| compound | symmetry | system | expt. | functional | result |
|---|---|---|---|---|---|
| tetragonal IrPd2 | No. 139 | at 12 GPa | - | HSE | calculated E_gap 0.00 eV |
| InGaAl2Sb4 | P222 | - | - | r²SCAN | formation energy from the elements 0.06 eV atom⁻¹ |
| orthorhombic GeTe | No. 51 | - | GeTe (R3m): optical gap = 0.8 eV (crystalline, approximate absorption edge, probably Burstein-shifted above the true gap) | DFT-LDA | calculated E_gap 0.00 eV |
| monoclinic Cd2HgS2Te | No. 8 | at 2 GPa | - | GGA-PBEsol | cell volume per atom 26.8 Å3/atom |
| orthorhombic LaY2RhPd2Al3 | No. 38 | on the lattice of LaY2RhPd2Sn3 | - | DFT-LDA | density of states within about 0.2 eV of the Fermi energy 0.723 states/eV per atom |
| monoclinic La4AgZn2Al | No. 12 | C2/m order | - | GGA-PBEsol | density of states within about 0.4 eV of the Fermi energy 0.926 states/eV per atom; energy relative to the ordered R-3m structure -0.050 meV atom⁻¹ |
| tetragonal SnTe | No. 139 | - | - | r2SCAN+rVV10 | density of states within about 0.2 eV of the Fermi energy 0.203 states/eV per atom; ⟨vF⟩ 6.140 10⁵ m/s |
| orthorhombic Pb2SnS3 | No. 59 | +0.5% biaxial strain in the (001) plane | - | rMS-RPBEl | strain-induced change in total energy 0.454 meV atom⁻¹; mean biaxial stress (tension positive) 0.611 GPa |
| Sr2Ni2GeSi | P4mm | - | - | r²SCAN | density of states within about 0.2 eV of the Fermi energy 0.616 states/eV per atom |
| trigonal SrCu2CdSb2 | No. 164 | - | - | r2SCAN+SOC | formation energy from the elements -0.38 eV atom⁻¹ |
| HfPtO4 | C2/m | - | - | MS-PBEl | calculated E_gap 1.65 eV |
| hexagonal Zr3Pd2NiAl3 | No. 189 | -1% uniaxial strain along [11-20] | - | GGA-PBEsol | density of states within about 0.2 eV of the Fermi energy 0.491 states/eV per atom; strain-induced change in total energy 0.869 meV atom⁻¹; uniaxial stress (tension positive) -1.188 GPa |
| monoclinic Si2HCl5 | No. 14 | - | - | HSEsol | calculated direct band gap 5.963 eV; hole effective mass mh* harmonically averaged over directions 2.832 m_0 |
| trigonal TiRuAl3 | No. 156 | - | - | HSE | calculated E_gap 0.00 eV |
| NiAs-type VS | No. 194 | - | - | AM05 | density of states within about 0.4 eV of the Fermi energy 0.745 states/eV per atom |
| trigonal KAgRuCl6 | No. 149 | - | - | GGA-PBEsol | cell volume per atom 27.5 Å3/atom |